Computed values

CO adsorbed at the bare (100) facet of TiN, undissociated, 0.86 molecules/nm²; vdW-DF2; shortest bond from adsorbate C to surface Ti 2.19 Å
SiH3(NiPr2) on bare C54-phase TiSi2(001), undissociated, 0.64 molecules/nm²; r2SCAN+rVV10 (remark: the thin slab distorts; the surface is metastable, as it has a lower form; a bond of the surface opens); shortest bond from adsorbate C to surface Ti 2.67 Å; shortest bond from adsorbate Si to surface Ti 2.62 Å; shortest bond from adsorbate H to surface Ti 1.84 Å; largest change in Si-H bond length on adsorption 0.213 Å; largest change in Si-N bond length on adsorption 0.029 Å; largest change in C-H bond length on adsorption 0.016 Å